Computed values

crystal; space group; system; theory; result
Zr5Sn3C; P63/mcm; Pb_{Sn}, 1/12 substitution; DFT-r2SCAN; "lattice parameter a 8.490 angstrom; unit-cell parameter c 5.857 angstrom; average bond length at the dopant site (13 nearest neighbors) 3.232 angstrom; lattice volume change on a per-atom basis 0.310 %"
Cu2HgSnS4; I-42m; Si_{S}, 25% Si doping; DFT-r2SCAN; "lattice parameter a 5.521 angstrom; unit-cell parameter c 11.36 angstrom; average bond length at the dopant site (4 nearest neighbors) 2.421 angstrom; lattice volume change on a per-atom basis 0.959 %"